DFT results

r2SCAN predicts that the vacancy–Si complex (VO–SiHf) in polar orthorhombic hafnia (space group Pca21, orthorhombic) (charge +2, at a 3-fold site of O, C1 symmetry, local vibrational mode: the 2nd highest of 2, mainly a stretch of O-Si) (remark: its lab check passed, but had no case like this; the structure may be metastable in r2SCAN; may lie within the host's longitudinal optical band) has a harmonic vibrational frequency of 829 cm-1, an ω_harm (defect ²⁸Si → ³⁰Si) of 820 cm-1 and a harmonic vibrational frequency with ¹⁸O substituted for ¹⁶O at an O site 1.67 Å from the defect Si atom of 814 cm-1.
r2SCAN gives the vacancy–N complex (VAl–NO) in theta-aluminum oxide (charge 0, at a 3-fold site of O, Cs symmetry, local vibrational mode: the only one, mainly a stretch of O-N) (remark: its lab check passed, but had no case like this) a harmonic vibrational frequency of 1363 cm-1, a harmonic LVM frequency (defect nitrogen as ¹⁵N instead of ¹⁴N) of 1338 cm-1 and a harmonic vibrational frequency with ¹⁸O substituted for ¹⁶O at an O site 1.28 Å from the defect N atom of 1329 cm-1.
rev-vdW-DF2 predicts that the band of the O-H stretch of weakly hydrogen-bonded OH bonded to Si (one mode per cell) at the reacting site before the step O-Ru(C5H5)(CO)2* + H2O → O-Ru(OH)(CO)2* + CpH (earlier: RuCpEt(CO)2 binds at O-H and loses Et as C2H6) on Q³ α-cristobalite SiO2(101) surface (4.9 SiOH nm⁻²) (1.6 nm² cell) (remark: such values missed their lab check in r2SCAN+rVV10) has a harmonic frequency of 3693 cm-1.
PBEsol predicts that the band of the Ge-B stretch of BH2 bonded to Ge and Si (mixed with the bend of SiH bonded to B and two Si; skeletal bend at SiH bonded to B and two Si; the lower in wavenumber of 2 such; one mode per cell) at the reacting site after the step BH3(g) → BH2* + H* (at the two atoms of one dimer (bare Si and bare Ge)) on (001) face of silicon (2×1 structure, rest of the surface covered with H) (2.4 nm² cell) (remark: other bonds also changed, which the equation doesn't show; the product may have lower forms) has a harmonic frequency of 518 cm-1.
r2SCAN+rVV10 gives a gain peak (mostly the antisymmetric deformation of CH3 bonded to Si) in the infrared difference spectrum (after less before, reacting groups only, field normal to the surface, 20 cm-1 line width) of the step N-H* + SiMe3(NMe2) → N-SiMe3* + HNMe2 on β-Si3N4(10-10) with 4.5 NH2 and 4.5 NH per nm² (1.3 nm² cell) (remark: such values missed their lab check in r2SCAN+rVV10; the product may have lower forms) a harmonic frequency of 1464 cm-1.
r2SCAN predicts that the N–La complex (NO–LaZr) in HZO (HfZrO4) (space group Pc, monoclinic) (polar orthorhombic phase, Hf and Zr in alternate (001) planes, charge 0, at a 3-fold site of O, C1 symmetry, local vibrational mode: the only one, mainly a stretch of O-N) (remark: its lab check passed, but had no case like this; may lie within the host's longitudinal optical band) has a harmonic vibrational frequency of 799 cm-1.
rev-vdW-DF2 gives the band of the umbrella of CH3 bonded to N (mixed with the antisymmetric deformation of CH3 bonded to Si; 2 modes per cell) at the reacting site before the step O-H* + O-SiMe2(NMe2)* → (O)2SiMe2* + HNMe2 (earlier: SiMe2(NMe2)2 binds at O-H and loses NMe2 as HNMe2) on amorphous InGaZnO4 with 6.9 OH/nm² (1.2 nm² cell) (remark: such values missed their lab check in r2SCAN+rVV10; one small patch, and a learned potential made the glass) an intensity-weighted mean harmonic frequency of 1398 cm-1.
PBEsol predicts that the band of the Al-O stretch of OH bonded to Al and Mo (one mode per cell) at the reacting site after the step O-H* + MoO2Cl2 → O-MoO2Cl* + HCl on AlN(10-10) surface with each top-layer Al capped by one OH and each top-layer N by one H (0.9 nm² cell) (remark: the product may have lower forms) has a harmonic frequency of 727 cm-1.